DFT results

- clean GaAs(001)-c(4×4)β surface, reaction CCl4(g) → CCl3* + Cl* (dissociative adsorption) at the two atoms of one dimer (bare As and bare As), mid-block dimer, 1.28 nm² periodic cell: transition-state theory on HSE06-D3(BJ)//r²SCAN+rVV10 (remark: r2SCAN+rVV10 missed its lab check on barriers; its electronic state is in doubt; the path was followed in a higher electronic state; the saddle may be that of another motion) log10 of the gas-surface reaction rate in s⁻¹ per free site at a reactant gas pressure of 1 Torr and 400 °C -4.5, log10 of the gas-surface reaction rate in s⁻¹ per free site at a reactant gas pressure of 1 Torr and 550 °C -3.1, log10 of the gas-surface reaction rate in s⁻¹ per free site at a reactant gas pressure of 1 Torr and 700 °C -2.0, log k (base 10, s⁻¹) referenced to the adsorbed state, T = 400 °C 2.3, log k (base 10, s⁻¹) referenced to the adsorbed state, T = 550 °C 4.3, log k (base 10, s⁻¹) referenced to the adsorbed state, T = 700 °C 5.7
- amorphous In-Ga-Zn oxide (In:Ga:Zn = 2:1:3), O atom (neighbours Zn at 2.10 Å (which has 5 O), In at 2.20 Å (5 O), In at 2.27 Å (5 O), In at 2.33 Å (6 O); 2.66 Å from the defect) at an O vacancy (charge +2; the missing O was bonded to 2 In and 2 Zn; nearest metals Zn at 2.5 Å, Zn at 2.5 Å, In at 2.5 Å, In at 3.0 Å and Zn at 3.1 Å), 1 eV broadening, energy scale calibrated to ZnO's measured peak: r²SCAN with a full core hole (remark: such values missed their lab check; a learned potential made the glass) O K-edge onset energy (σ = 0.25 Mb) 531.23 eV, intensity-weighted mean energy of the O K-edge absorption (528–548 eV) 537.88 eV, O K-edge NEXAFS peak position (1st of 3) 533.0 eV, E_peak (O K-edge XAS, 2nd of 3 peaks) 538.3 eV, oxygen K-edge NEXAFS peak position (3rd peak out of 3) 546.8 eV
- antipolar Pbca Hf0.5Zr0.5O2 (100) slab in vacuum (6 cation layers), Miller indices referred to a 10.0 × 5.2 × 5.1 Å cell, alternating Hf and Zr planes, 2 HCl adsorbed per 27 Å² cell on each surface: r²SCAN+rVV10 (remark: the same calculation in HSE06 missed its lab check; sensitive to the arrangement of H; the k-mesh can miss a band edge) E_vac − E_VBM(bulk) averaged over both surfaces 8.86 eV
- intermediate that forms as HCl cleaves the Sc–N bond of an aqueous Sc(OH)F(H2O)-NHSc(OH)2(H2O) cluster representing ScN, 3 further explicit waters, etchant at 1 mol/L, its parts already together, a path on which the metal first binds the new group; at this point: with the bond whole and a new group other than water on the metal: ωB97M-V/SMD//B3LYP-D4 Sc-N Wiberg bond order (bond to the leaving group) 0.44, intrinsic atomic orbital partial charge on the central scandium atom 1.28 e, leaving-nitrogen IAO charge -1.00 e, Wiberg index of the Sc–Cl bond just formed 0.61
- gas-phase reaction WO(NH2)3Cl + NH3 → WO(NH2)4 + HCl: ωB97M-V//ωB97X-D3(BJ) (remark: this method missed its lab check on activation energies; the saddle lies below the separated products) H(TS) − H(separated reactants) at 298 K on the singlet (S = 0) surface 67.6 kJ mol⁻¹
- single W adatom on 3% biaxially tensile-strained Ti(0001): r²SCAN+rVV10 (remark: not checked against measurements; functionals disagree on its spin) hopping barrier along the easiest diffusion direction 0.128 eV, energy barrier for the exchange mechanism with a surface atom 0.496 eV
- zinc-blende ZnS, substitutional phosphorus on the sulfur site (PS), M_tot = 1 μ_B at q = 0, M_tot = 0 μ_B at q = -1: HISS configuration coordinate displacement ΔQ for the 0/-1 transition 2.72 amu^½ Å, maximum displacement of any atom between the q = 0 and q = -1 geometries 0.22 Å
- bare WC(0001), ending in W, ordered monolayer of the phosphonic acid C12H27O3P (R-PO(OH)2 → RPO3H* + ½ H2, R = dodecyl), 4.55 × 10¹⁴ molecules/cm², 1 per cell: rev-vdW-DF2 (remark: this kind of calculation missed its lab check) monolayer height, measured from the uncoated surface's highest atom to the molecules' highest atom with H omitted 15.3 Å
- fluorinated α-phase Al2O3(0001) with 15.3 F per square nanometre, ligand transfer F* + SiCl4 → Cl* + SiFCl3, which hands Cl to a top Al atom (originally bonded to 3 O and 3 F; already with 2 Cl in place of as many F), 1.37 nm² supercell: rev-vdW-DF2//r²SCAN+rVV10 (remark: not checked against measurements; a surface atom is also pulled from its site; the product has a lower form) net reaction energy including product desorption, relative to the separated reactants 1.68 eV, desorption energy of the product molecule 0.56 eV
- InGaZnO4 (amorphous), In atom (bonded to 5 O; 3.97 Å from the defect) at an O vacancy (charge +2; the missing O was bonded to 1 In and 2 Zn; nearest metals Zn at 2.0 Å, In at 2.2 Å, Zn at 2.4 Å, Ga at 2.7 Å and Ga at 2.7 Å): r²SCAN (remark: such values missed their lab check, which had only other elements; a learned potential made the glass) ¹¹⁵In quadrupolar coupling constant C_Q 217 MHz, EFG asymmetry parameter η 0.51
- cubic Y2O3 (Ia-3), Zr on Y's site next to interstitial O, charge 0, spin 1/2, on the Y site with 6 O at a mean 2.28 Å, about C1 symmetry, nucleus: Y with 6 O at 2.25 to 2.30 Å, 4.15 Å from the atom with the most spin: r²SCAN on HSE06 geometries (remark: this charge is never the stable one; the isotropic part lacks core polarization) isotropic part of the ⁸⁹Y hyperfine tensor -4.00 MHz, anisotropic ⁸⁹Y hyperfine parameter b (A∥ = a + 2b) -1.66 MHz
- moly disilicide (MoSi2) (I4/mmm, no. 139), random distribution of Mo on the Si sublattice, defect concentration 5% on the Si sublattice, 3.2 per 100 sites overall, FM starting configuration: LDA on PBEsol geometries (remark: relaxed without spin) electronic density of states at the Fermi energy, N(E_F) 0.24 states/(eV atom)